First-principles data

Ba4Ni (Fdd2), neutral O interstitial, 30-atom cell; r²SCAN; largest atomic shift in the host crystal 0.414 Å
Cd5ZnSeTe5 (Cm), Se_i^{0}, simulation box of 36 atoms; r²SCAN; largest atomic shift in the host crystal 1.361 Å
Na4Au2AsSb (Amm2), V_Sb^{0}, simulation box of 32 atoms; r²SCAN; largest atomic shift in the host crystal 0.324 Å
WPtAl (I-4m2), C_i^{0}, simulation box of 24 atoms; r²SCAN; largest atomic shift in the host crystal 0.199 Å
Ta5AlSi2 (I4/mcm), H_i^{0}, simulation box of 32 atoms; r²SCAN; largest atomic shift in the host crystal 0.044 Å
RbK4CuSb2 (R-3m), O_i^{0}, simulation box of 32 atoms; r²SCAN; largest atomic shift in the host crystal 0.406 Å
CoNiSi4 (Pmmn), C_i^{0}, simulation box of 24 atoms; GGA-PBEsol; largest atomic shift in the host crystal 0.274 Å
FeZnSnO4 (Imma), Ar_i^{0}, simulation box of 28 atoms; r²SCAN; largest atomic shift in the host crystal 0.278 Å
TaIr2Ga (P4/mmm), H_i^{0}, simulation box of 32 atoms; r²SCAN; largest atomic shift in the host crystal 0.057 Å
CaLa2Ru (C2/m), H_i^{0}, simulation box of 24 atoms; r²SCAN (remark: doubtful: the cells may differ in a second way, such as a distortion that only some of them made, so their differences needn't come from the stated change); largest atomic shift in the host crystal 0.428 Å
GeSi4C2 (Cm), H_i^{0}, simulation box of 42 atoms; r²SCAN; largest atomic shift in the host crystal 0.146 Å
NaInGe (F-43m), Ge_i^{0}, simulation box of 24 atoms; r²SCAN; largest atomic shift in the host crystal 0.099 Å
monoclinic FeNbO4 (P2/c), neutral H interstitial, 24-atom cell; r²SCAN; largest atomic shift in the host crystal 0.205 Å
CaPd4Al6 (P-6m2), Pd_i^{0}, simulation box of 33 atoms; r²SCAN; largest atomic shift in the host crystal 0.469 Å
In7GaP4As4 (Pmm2), neutral O interstitial, 32-atom cell; r²SCAN; largest atomic shift in the host crystal 0.536 Å
TlHfS2F (P21/m), V_Hf^{0}, simulation box of 30 atoms; HSE; largest atomic shift in the host crystal 2.457 Å